Computed values

ordered Sc₀.₆Ga₀.₄N [C2/m] by PBE -> theoretical band gap Eg 1.12 eV
(010)-oriented CdHg₂Te₃ surface [Imm2], 6.9 Å slab by AM05 -> E_vac − E_CBM 3.56 eV